Task: estimate the HSE result for a Fe_Zr center in AlB2-type ZrB2 (1 in 8).
Answer: density of states within about 0.4 eV of the Fermi level 0.103 states/eV per atom, spin polarisation near the Fermi level -4.48 %, net spin moment of the cell 4.256 μB and largest spin moment on one atom 3.616 μB

Task: estimate the r2SCAN+rVV10 result for a H_O center (site 3 of 3) in Ta2Cr2O11 (R-3m) (1 in 22).
Answer: net spin moment of the cell 1 μB